Computed values

Formula	System	Theory	Remark	Result
non-crystalline InGaZnO₄	O atom (neighbours Ga at 2.02 Å (which has 5 O), In at 2.08 Å (5 O), In at 2.10 Å (5 O), Zn at 2.40 Å (5 O); 2.55 Å from the defect) at an O vacancy holding one H (charge -1; as H on metal; the missing O was bonded to 1 In, 1 Ga and 1 Zn; nearest metals In at 1.6 Å, Ga at 1.7 Å, Zn at 2.5 Å, Zn at 2.7 Å and Ga at 3.7 Å)	r2SCAN	such values missed their lab check; a learned potential made the glass; metals trap two of the electrons, and in HSE06 such forms are almost never as stable as charge +1	C_Q (e²qQ/h) of ¹⁷O 4.03 MHz; electric field gradient asymmetry parameter 0.08
indium zinc oxide (amorphous, 1 In per 3 Zn)	O atom (bonded to 4 Zn; 3.54 Å from the defect) at an O vacancy holding one H (charge +1; as H on metal; the missing O was bonded to 1 In and 3 Zn; nearest metals In at 1.9 Å, Zn at 2.0 Å, Zn at 2.0 Å, Zn at 2.3 Å and Zn at 3.4 Å)	LAK on r2SCAN geometries	such values missed their lab check; a learned potential made the glass; includes a lasting rearrangement of the glass; the sign means little, as η is near 1	C_Q (e²qQ/h) of ¹⁷O 3.26 MHz